Simulation summary

Formula; Symmetry; Case; Functional; Remark; Result
Ta60Ti15N25 with an amorphous structure; -; quenched from the melt; GGA-PBEsol; a learned potential made the glass; "typical spacing between each titanium atom and the closest other titanium atom 2.87 Å; typical nearest-neighbour distance from Ti to N 2.03 Å; typical nearest-neighbour distance from Ti to Ta 2.73 Å; typical spacing between each nitrogen atom and the closest other nitrogen atom 2.91 Å; typical nearest-neighbour distance from N to Ta 2.08 Å; typical spacing between each tantalum atom and the closest other tantalum atom 2.75 Å"
splitting of H2* into 2 H* on Si-terminated tetragonal MoSi2(112) with Cl precoverage of 8.1 per nm²; -; surface cell area 1.24 nm²; optB88-vdW//rev-vdW-DF2; "the same calculation in rev-vdW-DF2 missed its lab check on clean surfaces' barriers; the surface itself rearranges; the layer rearranges into a lower form than its reference; the layer has a lower arrangement that the search missed; counts from the reactant's rearranged layer; may include a further rebuilding of the surface; DFT didn't follow the whole path"; intrinsic activation energy of the surface step, from the adsorbed reactant 0.93 eV
adjacent Nb_Mo–P_S complex in free-standing monolayer 2H-MoS2; -; -; r2SCAN+rVV10; not checked against measurements; formation energy when neutral (from bcc Nb, black P, bcc Mo and α-S) 1.72 eV
amorphous Ga-Zn oxide (Ga:Zn = 1:2); -; "O atom (bonded to 1 Ga and 2 Zn; 3.32 Å from the defect) at an O vacancy with one H 3.9 Å away (charge -1; as H on metal; the missing O was bonded to 4 Zn; the metals nearest to the vacant site are Zn at 1.6 Å, Zn at 1.8 Å, Zn at 1.9 Å, Zn at 2.1 Å and Zn at 2.9 Å)"; HSE06 on r2SCAN geometries; "such values missed their lab check; a learned potential made the glass; it may ionize in a larger cell; metals trap two of the electrons, and in HSE06 such forms are almost never as stable as charge +1"; C_Q (e²qQ/h) of ¹⁷O 5.63 MHz
Al2SiO5-on-GaN heterostructure with (0001) substrate orientation; -; "Ga dangling bond (backed by three N) with added F (charge 0; 0.2 Å into the GaN from the interface at the Ga face (0001) of GaN; nearest its centre are F at 0.9 Å, Ga at 0.9 Å and N at 2.1 Å) in a stack"; PBEsol on HSE06 geometries; "atoms' shifts narrowly missed their lab check; one small model of the interface"; "defect-induced initial-state Ga 2p core-level shift for one atom 3.7 Å from the defect center 0.11 eV; defect-induced initial-state Al 2p core-level shift for one atom 3.8 Å from the defect center -0.13 eV; defect-induced initial-state Ga 2p core-level shift for one atom 3.8 Å from the defect center 0.12 eV; defect-induced initial-state N 1s core-level shift for one atom 4.0 Å from the defect center 0.11 eV; defect-induced initial-state Ga 2p core-level shift for one atom 4.0 Å from the defect center 0.15 eV"
aminated (001)-oriented monoclinic HfO2 with surface densities of 3.8 nm⁻² for bridging NH2 and 3.8 nm⁻² for bridging OH; -; O atom (bonded to C) of intact adsorbed CO2, areal coverage of 0.95 per square nanometer; PBEsol ΔSCF on r2SCAN+rVV10 geometries; "not checked against measurements; the surface is metastable, as it has a lower form; at best metastable, as a reacted form is lower"; chemical shift ΔEb of the oxygen 1s binding energy relative to oxygen bonded to carbon in CO2 vapour -5.72 eV
fluorine substituting for oxygen in amorphous indium gallium zinc oxide (In:Ga:Zn = 5:1:6); -; O site, original bond lengths In–O 2.03 Å, Zn–O 2.05 Å, In–O 2.09 Å, Zn–O 2.44 Å; r²SCAN; "a learned potential made the glass; not checked against measurements; one site in one model"; Fermi level, counted upwards from the conduction band minimum, at which the ion takes two electrons and parts into a neutral O vacancy and a distant ion (charge +1) 0.59 eV
the gas-phase ligand exchange HfF4 + In(CH3)3 → Hf(CH3)F3 + In(CH3)2F; -; -; collision-limit rate theory on CCSD(T)//ωB97X-D3(BJ); "not checked against measurements; no saddle was found, and the real rate may be far lower"; "log10 k∞ at 100 °C (upper limit, k∞ in cm³ molecule⁻¹ s⁻¹) -22.8; log10 k∞ at 200 °C (upper limit, k∞ in cm³ molecule⁻¹ s⁻¹) -19.8; log10 k∞ at 300 °C (upper limit, k∞ in cm³ molecule⁻¹ s⁻¹) -17.9; log10 k∞ at 400 °C (upper limit, k∞ in cm³ molecule⁻¹ s⁻¹) -16.5"
N on O's site near the interface of Al2O3 on Al0.25Ga0.75N(0001); -; 2.8 Å into the amorphous Al2O3 from interface 1, the Ga face, (0001), of Al0.25Ga0.75N against Al2O3, at a site bonded to 4 Al; HSE; "one site in one model; includes a wider rearrangement of the stack; its depth differs with its charge; this method missed its lab check"; "trap energy ET − EV for the +2/+1 transition, with respect to the Al0.25Ga0.75N valence band 0.74 eV; (+2/+1) charge transition level below the CBM of Al0.25Ga0.75N 2.97 eV; defect level (+2/+1) above EV of a-Al2O3 1.19 eV; trap level (+2/+1) below EC of a-Al2O3 4.25 eV; trap energy ET − EV for the +1/-1 transition, with respect to the Al0.25Ga0.75N valence band 1.58 eV; (+1/-1) charge transition level below the CBM of Al0.25Ga0.75N 2.13 eV"
a-InZnO (In:Zn = 1:5); -; "O atom (bonded to 2 In and 2 Zn; 3.74 Å from the defect) at interstitial H (charge +1; as a hydroxyl; nearest metals Zn at 2.2 Å, Zn at 2.3 Å, Zn at 2.4 Å, Zn at 2.5 Å and Zn at 2.6 Å)"; r²SCAN; "not checked against measurements; a learned potential made the glass; without the cell's charged background, about 0.2 eV higher per unit of positive charge; with the core hole its sign may differ"; "initial-state O 1s core-level binding energy shift relative to the O average in the defect-free film -0.07 eV; initial-state ΔBE(O 1s) vs. the same atom without the defect -0.02 eV"
Si; Fd-3m; C on Si's site at the Frank partial of vacancy type, Burgers vector 1/3⟨111⟩, line along ⟨110⟩, fault plane (111), core structure: 5/7 ring, with every atom fourfold, one defect per 15.4 Å of line; r²SCAN; this method missed its lab check; segregation energy to the dislocation for charge state 0, sign chosen so that positive means attraction 1.70 eV
Sr4Zr3O10 (Ruddlesden-Popper); -; (001)-oriented film under -2% biaxial strain, space group P21/c, axes of the ideal Ruddlesden-Popper cell with a ≤ b; LDA; "the same calculation in PBEsol on the r2SCAN+rVV10 structure missed its lab check; the Ruddlesden-Popper cell can't hold tilts that may lower it"; "ion-clamped dielectric constant in the a direction 4.48; high-frequency dielectric constant along b 4.48; high-frequency dielectric constant along c 4.44"
ScAl; Pm-3m; K diffusing by the vacancy mechanism, at a Sc lattice site with a paired Sc vacancy, rich limits bounded by the pure elements or by spontaneously forming vacancies, no competing compounds included; r²SCAN; "this method missed its lab check; the whole cell distorts, so it may depend on the cell's size; may not be converged with the cell's size; an upper bound; diffusion in real samples may be far faster"; "activation energy for diffusion including vacancy formation in the scandium-rich limit 2.98 eV; activation energy for diffusion including vacancy formation in the aluminum-rich limit 2.00 eV"
periclase (MgO); -; Sc-on-Mg substitution next to a Li-on-Mg substitution, charge +1, spin 1/2, about Cs symmetry, nucleus: Mg with 6 O at 2.01 to 2.21 Å, 2.21 Å from the atom with the most spin; r2SCAN on HSE06 geometries; HSE06, which gave the structure, may spread the hole too far; "CQ(²⁵Mg) 2.58 MHz; N↑ − N↓ in the atom's Voronoi cell 0.002 electrons"
Si-doped BP (F-43m, 6.25% of P sites substituted, 2.7×10²¹ cm⁻³); -; periodically repeated neutral dopants, lattice constants fixed at the undoped r2SCAN values; r²SCAN; not checked against measurements; SOC-induced change in E_VBM − EF (undoped host, rigid-band approximation, same hole concentration) 0.014 eV
(101)-oriented alpha-cristobalite SiO2 with 4.9 Q3 Si-OH surface sites per nm²; -; "band of the symmetric Hf-C stretch of CH bonded to two C and Hf (mixed with the skeletal bend at Hf bonded to five C and three O; one mode per cell) at the reacting site before the step O-Hf(C5H5)(OH)2* + H2O → O-Hf(OH)3* + CpH (earlier: HfCp(NMe2)3 binds at O-H and loses NMe2 as HNMe2, then H2O replaces the grafted group's NMe2 with OH, releasing HNMe2 (twice)), cell area 1.6 nm²"; GGA-PBEsol; "not checked against measurements; less sure, as it couples to atoms that were held; rough, from few k-points"; in-plane infrared intensity Ix + Iy per cell 3.6 km/mol
non-crystalline In–Ga–Zn oxide with [In]:[Ga]:[Zn] = 4:1:1; -; O atom (bonded to 2 In and 1 Ga at 1.82 to 2.17 Å), undefected host, quenched structure no. 5; r2SCAN with semicore states; "such values missed their lab check; a learned potential made the glass"; C_Q (e²qQ/h) of ¹⁷O 3.71 MHz
bare tetragonal SrTiO3(001), SrO-ended; -; etch step CCl4(g) → CCl3 (on 1 Sr) + Cl (on 2 Sr), where the CCl3 is held only through its Cl, with no bond from its C to the surface (CCl4 breaking its C-Cl bond), 1.21 nm² cell; transition-state theory on HSE06-D3(BJ)//r2SCAN+rVV10; "not checked against measurements; a structure isn't fully relaxed; the path was followed in a higher electronic state"; "log10 of the rate in s⁻¹ at which a free site reacts over the barrier with the gas at 1 Torr, 250 °C -4.0; log10 of the rate in s⁻¹ at which a free site reacts over the barrier with the gas at 1 Torr, 600 °C -1.2; log10 of the kinetic constant in s⁻¹ for the adsorbed molecule passing over the barrier at 25 °C -10.6; log10 of the kinetic constant in s⁻¹ for the adsorbed molecule passing over the barrier at 250 °C -0.3; log10 of the kinetic constant in s⁻¹ for the adsorbed molecule passing over the barrier at 600 °C 5.2"
BN; F-43m; S-on-N substitution next to a C-on-B substitution, charge +1, C3v symmetry, atom: the defect's C, with 3 N and 1 S as neighbours; r²SCAN; -; "highest local vibrational mode (LVM) frequency with only this atom allowed to move 993 cm⁻¹; ν̃_E (intermediate-stiffness axis, all other atoms fixed) 986 cm⁻¹; single-atom vibrational frequency in the softest direction with all other atoms frozen 657 cm⁻¹"
non-crystalline In–Ga–Zn oxide with [In]:[Ga]:[Zn] = 1:3:6; -; O atom (bonded to 1 Ga and 2 Zn at 1.83 to 1.98 Å), undefected host, quenched structure no. 5; r2SCAN with semicore states; "such values missed their lab check; a learned potential made the glass; the sign means little, as η is near 1"; C_Q (e²qQ/h) of ¹⁷O 4.92 MHz
pristine wurtzite ZnO(10-10); -; "C atom (in C3H7O; bonded to H, O and 2 C) of the adsorbed product of the step Ti(OiPr)4 → Ti(OiPr)3* + OiPr*, areal coverage of 0.75 per square nanometer"; PBEsol ΔSCF on r2SCAN+rVV10 geometries; "its lab check passed, but had no case like this; the product may have lower forms"; C 1s BE (vs. E_vac of the adsorbate-free surface, one-point calibration to experiment) 290.90 eV
normally bonded Ge-Ge pair close to the interface in GeO2-on-Ge(001) model 2; -; 0.0 Å into the Ge from interface 1, total charge 0, reaction: Ge-Ge + HF → Ge-F + H-Ge; RPBE; "one path at one site in one model; may include a change elsewhere in the stack; not checked against measurements"; "EIS relative to neutral site + HF(g) 0.33 eV; energy at the top of the minimum-energy path relative to the unreacted neutral site and isolated HF 2.09 eV"
TaN; P-62m; Na migration by the vacancy mechanism, on Ta's site, paired with a vacancy of Ta; r²SCAN; "not checked against measurements; may not be converged with the cell's size"; Eb(solute–vacancy), with Eb > 0 for attraction -0.55 eV
Pca2₁ HfO2 with 6.25% La on cation sites, compensated by vacancies on 1.56% of O sites; -; (111) film, 0% biaxial strain, Hf30La2O63 SQS cell, homogeneous polarization switching via the tetragonal phase; GGA-PBEsol; "not checked against measurements; the tetragonal structure is distorted"; "energy barrier to polarisation reversal, ΔEb 64.7 meV per formula unit; energy difference between the reversed and initial states at fixed dopant positions 41.8 meV per formula unit; half the switched polarization along c 48.1 μC cm⁻²"